First-principles data

| Crystal | Case | Theory | Remark | Result |
|---|---|---|---|---|
| OH-terminated β-Ga<sub>2</sub>O<sub>3</sub>(010) with 5.8 terminal and 5.8 bridging hydroxyls per nm² | surface Ga atom (bonded to 5 O, and to N of the adsorbate; 1.7 Å below the adsorbate-free surface's top heavy atom) beside the adsorbed product of the step O-H* + Ti(NMe2)4 → O-Ti(NMe2)3* + HNMe2, 0.73 nm⁻² coverage | PBEsol ΔSCF on r²SCAN+rVV10 geometries | its lab check passed, but had no case like this; the product may have lower forms | Ga 2p3/2 core-level shift with respect to the substrate line -0.39 eV |
| bare GaN(10-10) | surface Ga atom (bonded to 3 N, and to N of the adsorbate; level with the adsorbate-free surface's top heavy atom; Ga-N 1.87 to 1.96 Å, Ga-adsorbate N 2.01 Å) beside intact adsorbed Ti(NMe2)4, coverage 1.01 per nm² | r²SCAN ΔSCF on r²SCAN+rVV10 geometries | its lab check passed, but had no case like this; partly dissociated, with a bond stretched by over 18% | Ga 2p3/2 core-level shift with respect to the substrate line -0.06 eV; initial-state contribution to the substrate-referenced gallium 2p3/2 binding-energy shift -0.13 eV; final-state contribution to the Ga 2p3/2 core-level shift relative to the substrate peak 0.07 eV |
| bare GaAs(110) | surface Ga atom (bonded to 3 As, and to N of the adsorbate; 0.4 Å below the adsorbate-free surface's top heavy atom) beside intact adsorbed NH3, coverage 0.74 per nm² | HSE06 ΔSCF on r²SCAN+rVV10 geometries | its lab check passed, but had no case like this | Ga 2p3/2 core-level shift with respect to the substrate line 0.08 eV |